Simulation summary

TaSiC2 in P3m1 was studied in AM05 (remark: doubtful: it includes the strain energy of another functional's geometry), where its heat of formation equals 0.0 eV/atom.
Li5GaN2Te in P4/mmm was studied in DFT-LDA, where its heat of formation equals -0.6 eV/atom.
Within PET-MAD-S 1.6 (machine-learned potential), HfTiWN3 in P3m1 (remark: doubtful: it relaxed to a cell whose proportions differ from the given one's by over 8%) is found to have a heat of formation of -1.2 eV/atom.
Within rev-vdW-DF2, Hf4Se3S5 in Cm (Cm order with 50% unlike pairs) (remark: doubtful: it includes the strain energy of another functional's geometry) is found to have a heat of formation of -1.7 eV/atom.
Mo4S4SeTe3 in Pm was studied in PET-MAD-S 1.6 (machine-learned potential) (remark: doubtful: it includes the strain energy of another functional's geometry), where its heat of formation equals -0.7 eV/atom.
Within rev-vdW-DF2, Ge4SSeTe2 in Pm is found to have a heat of formation of -0.2 eV/atom.
Within DFT (PBE), Li2HgI4 in I-4 is found to have a heat of formation of -1.0 eV/atom.
Within DFT-LDA, CuSe in P6_3mc (remark: doubtful: it includes the strain energy of another functional's geometry) is found to have a heat of formation of -0.1 eV/atom. Experimentally, CuSe (α, P63/mmc) has a formation enthalpy of -39.5 kJ/mol (298.15 K, direct synthesis calorimetry).